DFT results

r2SCAN run on Bi2 Ru1 Zr6 in P31m, #157 finished: density of electronic states g(E) within roughly 0.4 eV on either side of the Fermi level = 0.856 states/eV per atom
r2SCAN run on Al1 Hf4 Ni1 in I422, #97 finished: density of electronic states g(E) within roughly 0.4 eV on either side of the Fermi level = 1.045 states/eV per atom